DFT results

SCAN+rVV10 predicts that Cd6S2Se3Te (Cm) (remark: doubtful: it includes the strain energy of another functional's geometry) has a ΔEf of -0.65 eV/atom.
SevenNet-l3i5 (machine-learned potential) gives V2Os (P-3m1) an elastic stiffness c44 of 26.52 GPa, a ν (Hill average) of 0.398, an aggregate compressional wave velocity VP of 4.973 km/s, a vt (polycrystal) of 2.049 km/s and an elastic-constant Debye temperature TD of 289.5 K.
r²SCAN gives CuGa2NiPd4 (P4/mmm) a cell volume per atom of 13.6 Å^3/atom.
r²SCAN gives AuSbTe (C2/c) a calculated direct band gap of 0.707 eV.